crystal & symmetry & case & theory & remark & ionization energy [eV] \\
\hline
Mg₂Al₂Se₅ & P3̄m1, no. 164 & isolated sheet, 1L & r2SCAN+D3(BJ) & - & 5.14 \\
Ca₂SCl₂ & R3̄m, no. 166 & isolated sheet, 3-layer & HSE06+D3 & - & 7.81 \\
Sn₄TeS₇ & P3m1, no. 156 & isolated sheet, 2-layer & rVV10 & doubtful & 6.43 \\
Ga₅AlN₃Sb₃(010) surface & Cm, no. 8 & 11.1 Å slab & DFT-PBEsol & - & 4.73 \\
InAl₂P₂As(100) surface & I4̄m2, no. 119 & 6.0 Å slab & r2SCAN+D4 & - & 5.56 \\
Cs2KRhCl6 & Fm-3m & (110) surface, 11.2 Å film & SG4 & - & 5.19 \\
Cs₄HgP₂(112̄0) surface & R3̄m, no. 166 & 9.2 Å slab & vdW-DF3-opt2 & - & 2.61 \\
Ag₃PSe₄(100) surface & Pmn2₁, no. 31 & 15.7 Å slab & DFT (LDA) & - & 5.50 \\
CeTi₂O₆(112̄0) surface & P3̄1m, no. 162 & 10.1 Å slab & MGGAC & - & 7.62 \\
α-Mg₂C₃(001) surface & - & 5.6 Å slab & AM05 & - & 3.15 \\
TlCdInBr₆ & - & (112̄0) surface slab, thickness ~10 Å, Cl replacing the outermost Br atoms & DFT-HSE06 & - & 7.77 \\
CsHg₂InSe₄(100) surface & I222, no. 23 & 13.7 Å slab & DFT-HSE06 & - & 5.95 \\
SrSeO₃(100) surface & P2₁/m, no. 11 & 16.9 Å slab & DFT-PBEsol & - & 5.21 \\
CoBr2 & P-3m1 & sheet, 4 layers & HSE12 & - & 7.73 \\
CsAuF₆(112̄0) surface & R3̄m, no. 166 & 4.0 Å slab & DFT-HSE06 & - & 10.17 \\
YInSe2 & R3m & (11-20) surface, 6.1 Å film & DFT (LDA) & - & 4.67 \\